compound	space group	theory	ΔH_f [eV atom⁻¹]
GaOs5Hf4	R-3m, rhombohedral	PBE	-0.51